First-principles data

[r²SCAN+rVV10] I4/mcm Ni2B(110) on C2/c LuNbO4(010): minimum interfacial distance = 1.88 Å, interface dipole (ID) = 0.443 eV
[r²SCAN+rVV10] FeCo(110) (Pm3̄m)/Cs₂PtCl₆(110) (Fm3̄m): minimum interfacial distance = 2.35 Å, interface dipole (ID) = -0.322 eV
[r²SCAN+rVV10] NbP(001) (I4₁md)/GeO₂(101̄1) (P3₁21): minimum interfacial distance = 2.18 Å
[r²SCAN+rVV10] Fd-3m ZrW2(100) on Fm-3m MnS(100): minimum interfacial distance = 2.49 Å, interface dipole (ID) = 0.357 eV
[r²SCAN+rVV10] Ag(111) (Fm3̄m)/Ga₂Te₅(121) (I4/m), lattice match 2: minimum interfacial distance = 2.53 Å, interface dipole (ID) = -0.511 eV
[r²SCAN+rVV10] Ta₂C(011̄1) (P3̄m1)/Y₂Si₂O₇(110) (C2/m): minimum interfacial distance = 2.14 Å, interface dipole (ID) = 1.50 eV
[r²SCAN+rVV10] NiSi(001) (Pnma)/InGaP₂(100) (P4̄m2) [zincblende (110)]: minimum interfacial distance = 2.22 Å, interface dipole (ID) = -0.242 eV
[r²SCAN+rVV10] I4/mcm W5Si3(100) on Fm-3m SrSe(100): minimum interfacial distance = 2.59 Å, interface dipole (ID) = 1.23 eV
[r²SCAN+rVV10] SiTe₂(0001) (P3̄m1)/MoS₂(0001) (R3m): minimum interfacial distance = 3.62 Å, interface dipole (ID) = -0.251 eV
[r²SCAN+rVV10] NiB(010) (Cmcm)/Te(101̄0) (P3₁21): minimum interfacial distance = 2.32 Å, interface dipole (ID) = 0.618 eV
[r²SCAN+rVV10] Al(111) (Fm3̄m)/Ba₄Ta₂O₉(0001) (P6₃/m): minimum interfacial distance = 3.55 Å, interface dipole (ID) = 0.631 eV
[r²SCAN+rVV10] Gd₂BiO₂(101) (I4/mmm)/SrZn₂P₂(0001) (P3̄m1): minimum interfacial distance = 2.09 Å, interface dipole (ID) = -2.36 eV
[r²SCAN+rVV10] MoP(101̄0) (P6̄m2)/Cu₂CdSiS₄(010) (Pmn2₁), lattice match 3: minimum interfacial distance = 2.24 Å, interface dipole (ID) = 0.351 eV
[r²SCAN+rVV10] Fm-3m NbC(100) on Fm-3m MgO(100): minimum interfacial distance = 2.83 Å, interface dipole (ID) = 0.682 eV
[r²SCAN+rVV10] Al(110) (Fm3̄m)/CaNb₂O₆(100) (Pbcn): minimum interfacial distance = 3.16 Å, interface dipole (ID) = 1.42 eV
[r²SCAN+rVV10] P63mc BeO(11-20) on I-42d SiO2(101): minimum interfacial distance = 1.52 Å
[r²SCAN+rVV10] RuAl(110) (Pm3̄m)/BeSiN₂(010) (Pna2₁): minimum interfacial distance = 1.94 Å, interface dipole (ID) = 0.0225 eV
[r²SCAN+rVV10] TiSi₂(010) (Cmcm)/Ca₃SnO(110) (Pm3̄m), lattice match 2: minimum interfacial distance = 2.77 Å, interface dipole (ID) = 2.89 eV
[r²SCAN+rVV10] P-6m2 LiPd(10-10) on F-43m AlAs(110): minimum interfacial distance = 2.44 Å, interface dipole (ID) = -0.0582 eV
[r²SCAN+rVV10] Al(100) (Fm3̄m)/CdGeAs₂(110) (I4̄2d): minimum interfacial distance = 2.43 Å, interface dipole (ID) = -0.198 eV
[r²SCAN+rVV10] ThRh₃(110) (Pm3̄m)/LaYO₃(100) (Pnma): minimum interfacial distance = 2.09 Å, interface dipole (ID) = 0.771 eV
[r²SCAN+rVV10] Cd(0001) (P6₃/mmc)/CeO₂(111) (Fm3̄m): minimum interfacial distance = 2.32 Å, interface dipole (ID) = -0.523 eV
[r²SCAN+rVV10] Ti₂N(110) (P4₂/mnm)/CuAlO₂(011̄2) (R3̄m), lattice match 2: minimum interfacial distance = 1.93 Å, interface dipole (ID) = -0.183 eV
[r²SCAN+rVV10] TaB₂(0001) (P6/mmm)/BaSi₂O₅(100) (Pnma): minimum interfacial distance = 3.16 Å, interface dipole (ID) = 1.33 eV
[r²SCAN+rVV10] Ir₂P(111) (Fm3̄m)/La₂SiO₅(100) (P2₁/c): minimum interfacial distance = 2.15 Å, interface dipole (ID) = 2.05 eV
[r²SCAN+rVV10] Ta₂C(0001) (P3̄m1)/MoTe₂(0001) (P6₃/mmc): minimum interfacial distance = 2.84 Å, interface dipole (ID) = 0.717 eV
[r²SCAN+rVV10] HoAs(100) (Fm3̄m)/NbBO₄(110) (I4₁/amd): minimum interfacial distance = 2.16 Å, interface dipole (ID) = -1.29 eV
[r²SCAN+rVV10] ZrTe₃(001) (P2₁/m)/Bi₂Te₃(0001) (R3̄m), lattice match 2: minimum interfacial distance = 3.88 Å, interface dipole (ID) = -0.0797 eV
[r²SCAN+rVV10] Re(0001) (P6₃/mmc)/As₂SO₆(001) (P2₁2₁2): minimum interfacial distance = 2.11 Å, interface dipole (ID) = -0.113 eV
[r²SCAN+rVV10] Pb(111) (Fm3̄m)/HgCdTe₂(100) (P4̄m2) [zincblende (110)], lattice match 2: minimum interfacial distance = 2.93 Å, interface dipole (ID) = -1.09 eV
[r²SCAN+rVV10] FePd(001) (P4/mmm)/InGaP₂(112) (P4̄m2) [zincblende (110)]: minimum interfacial distance = 2.27 Å, interface dipole (ID) = -0.186 eV
[r²SCAN+rVV10] I4/mcm CsN3(100) on Fd-3m Si(111): minimum interfacial distance = 1.87 Å